- interstitial H near the a-La2O3/a-SiO2 interface, inside the amorphous La2O3 film, 1.6 Å off interface 2, +1 state bonded to 1 lanthanum and 1 oxygen, -1 state bonded to 4 lanthanum: r²SCAN (remark: one site in one model; a metastable level in HSE06; includes a wider rearrangement of the stack; the H stays a proton, with its electrons on the stack's own atoms; not converged with the cell's size; its depth differs with its charge; the same calculation in HSE06 missed its lab check) Fermi level above the amorphous La2O3 VBM at which charge states 0 and -1 have equal formation energy 1.15 eV